Calculated properties

r2SCAN+rVV10 run on 1L-WSSe (S side down) contacted by Ru(10-10) finished: unrelaxed work of separation = 1.48 J/m², spacing = 2.15 Å, work function of the contact = 4.84 eV, change of vacuum level on adding the sheet = -0.860 eV